crystal	symmetry	theory	result
Sn7S2Se5	C2/m, #12	DFT-PBEsol	formation enthalpy -0.44 eV per atom
HfZr2N3	P-6m2, #187	SCAN	computed electronic band gap 0.00 eV